Task: estimate the a collision-limit estimate on ωB97M-V//PBE0-D3(BJ) result for the gas-phase reaction GaMe3(py) → GaMe3 + pyridine (py: pyridine) (remark: not checked against measurements).
Answer: upper-limit estimate of log10(k∞ / s⁻¹) at T = 200 °C 9.8, upper-limit estimate of log10(k∞ / s⁻¹) at T = 300 °C 11.2 and upper-limit estimate of log10(k∞ / s⁻¹) at T = 400 °C 12.2

Task: estimate the B2GP-PLYP-D3(BJ)//ωB97X-D3(BJ) result for the gas-phase dissociation SiH3(NEt2) → SiH2(NEt2) + H (remark: not checked against measurements).
Answer: bond strength (BDE, 0 K) 3.68 eV

Task: estimate the HISS result for Hg on Hf's site in monoclinic HfO2 (P21/c) (net spin 0 μB at charge 0 and 1 μB at charge -1) (remark: this method missed its lab check).
Answer: (0/-) acceptor level above the valence band 1.99 eV and (0/-) acceptor level below the conduction band 4.58 eV

Task: estimate the B2GP-PLYP-D3(BJ)//ωB97X-D3(BJ) result for the gas-phase dissociation AsMe2(iPr) → AsMe2 + iPr (remark: not checked against measurements).
Answer: bond strength (BDE, 0 K) 2.50 eV

Q: What does HISS give for P on C's site next to a vacancy of Si in 4H-SiC (P63mc) (on the hexagonal site of C and the quasi-cubic site of Si, net spin 1 μB at charge -2 and 0 μB at charge -3, in a metastable form at charge -3) (remark: the same atoms are lower as another defect)?
A: The configuration-coordinate difference ΔQ between the q = -2 and q = -3 equilibrium geometries is 0.80 amu^½ Å and the largest single-atom relaxation between charge states -2 and -3 is 0.06 Å.

Q: What does HSE06 on r2SCAN+rVV10 geometries give for polar orthorhombic (Pca21) HfO2 with Ba on 3.12% of the cation sites and compensating vacancies on 1.56% of the O sites ((111) film at -1% biaxial strain, one quasi-random Hf31BaO63 cell, uniform polarization reversal with oxygen crossing the cation planes, through Pbcm)?
A: The computed bandgap (at the transition state) is 5.19 eV.

Task: estimate the PBEsol + Landauer transport result for the hcp Zr (21-34) twin boundary (remark: the same calculation in r2SCAN missed its lab check; may depend on the cell's size).
Answer: AR 2.64 fΩ m², mean electron reflectivity 59.9 % and Landauer conductance per unit area 0.2271 ×10¹⁵ S/m²

Q: What does harmonic transition-state theory on optB88-vdW//rev-vdW-DF2 give for the decomposition of adsorbed BHN(C(CH3)(NCH3))(CH3) to adsorbed N,N'-dimethylacetamidinate and adsorbed BH over Rh(111) (Me-amd: N,N'-dimethylacetamidinate) (remark: the same calculation in rev-vdW-DF2 missed its lab check on barriers; only an estimate, as no saddle converged)?
A: The log10 of the forward rate constant in s⁻¹ at 200 °C is 6.6, the log10 of the forward rate constant in s⁻¹ at 300 °C is 8.0, the log10 of the forward rate constant in s⁻¹ at 400 °C is 8.9 and the common logarithm of the rate constant of the back reaction in s⁻¹ per site, at 300 °C and unit coverages is 8.6.

Q: What does r²SCAN give for an In atom (neighbours O at 2.05, 2.12, 2.15, 2.25 and 2.27 Å; nearest metal Zn at 3.01 Å; 2.6 Å from the defect) at an O vacancy (charge +1; the missing O was bonded to 3 In and 1 Zn; nearest metals In at 2.3 Å, Zn at 2.5 Å, In at 2.5 Å, In at 2.6 Å and In at 3.0 Å) in amorphous InGaZnO_x (In/Ga/Zn molar ratio 1/3/6) (remark: not checked against measurements; a learned potential made the glass; it may ionize in a larger cell; this method's Ga and In couplings were 30 to 70% too small in two measured radicals; the isotropic part lacks core polarization; this form is never the stable one in HSE06)?
A: The Fermi contact term for ¹¹⁵In is 381 MHz, the smallest-magnitude eigenvalue of the In-115 hyperfine matrix is 373 MHz, the intermediate-magnitude principal value of the ¹¹⁵In hyperfine tensor is 375 MHz and the largest-magnitude eigenvalue of the In-115 hyperfine matrix is 394 MHz.

Q: What does HSE06 give for an O vacancy with added 2 H near the interface of amorphous Al2O3 on amorphous InGa3Zn2O8 (0.3 Å into the amorphous InGa3Zn2O8 from interface 1) (remark: one site in one model; this method missed its lab check)?
A: The one third of the trace of the 1H hyperfine tensor A, atom with the most spin, charge state +1 is 1007.0 MHz.

Task: estimate the B2GP-PLYP-D3(BJ)//ωB97X-D3(BJ) result for the gas-phase ion-pair formation e⁻ + Si(allyl)H3 → SiH3⁻ + allyl⁺ + e⁻ (remark: not checked against measurements).
Answer: 0 K thermochemical threshold energy 9.76 eV

Q: What does r²SCAN give for an In atom (bonded to 5 O; 3.82 Å from the defect) at an O vacancy holding one H (charge -1; as H on metal; the missing O was bonded to 2 In and 2 Zn; nearest metals Zn at 1.8 Å, In at 2.0 Å, Zn at 2.3 Å, In at 2.7 Å and In at 3.7 Å) in amorphous InGaZnO_x (In/Ga/Zn molar ratio 5/1/6) (remark: not checked against measurements; a learned potential made the glass; it may ionize in a larger cell; metals trap two of the electrons, and in HSE06 such forms are almost never as stable as charge +1; without the cell's charged background, about 0.2 eV higher per unit of positive charge; with the core hole its sign may differ)?
A: The initial-state In 1s core-level binding energy shift relative to the In average in the defect-free film is -0.02 eV and the defect-induced initial-state shift in the In 1s binding energy of the same atom is 0.02 eV.

Task: estimate the r²SCAN result for Ir (fcc) sigma-7 (321)[-111] symmetric tilt grain boundary with Th solute (A = 0.83 nm² per solute) (remark: this method missed its lab check).
Answer: lowest segregation energy, referenced to a substitutional site in bulk Ir (negative values favour segregation) -2.26 eV

Q: What does transition-state theory on r2SCAN+rVV10 give for the reaction NH3(g) → NH2* + H* (dissociative adsorption) at two neighbouring atoms of a step's edge (bare Si and bare Si) on Si(001)-(2×1):H surface with SB steps of the nonrebonded type, bare only at the reaction site (in-plane supercell area 4.73 nm²) (remark: this method missed its lab check on barriers; a spin crossing wasn't calculated)?
A: The log10 of the surface reaction rate constant in s⁻¹, starting from the adsorbed state, at 400 °C is 10.7, the log10 of the surface reaction rate constant in s⁻¹, starting from the adsorbed state, at 600 °C is 11.2, the log10 of the surface reaction rate constant in s⁻¹, starting from the adsorbed state, at 800 °C is 11.5 and the log10 of the surface reaction rate constant in s⁻¹, starting from the adsorbed state, at 1000 °C is 11.7.

Q: What does PBE0-D3(BJ)//ωB97X-D3(BJ) give for the reactant complex of the gas-phase ligand exchange WH2Cp2 + Al(CH3)3 → WH(CH3)Cp2 + AlH(CH3)2 (S = 0) (remark: not checked against measurements)?
A: The ΔH(298 K) relative to separated reactants is -75.0 kJ/mol.

Task: estimate the HSE06 result for interstitial C next to interstitial C in diamond (C) (charge -1, spin 1/2, about C1 symmetry, nucleus: C with 4 C at 1.53 to 1.55 Å, 2.4 Å from the atom with the most spin).
Answer: smallest-magnitude principal component of the carbon-13 HFC tensor 29.9 MHz, middle principal component of the carbon-13 HFC tensor (ordered by magnitude) 30.0 MHz, ¹³C hyperfine tensor eigenvalue with the largest absolute value 35.4 MHz and core polarisation term of the ¹³C isotropic HFCC -1.07 MHz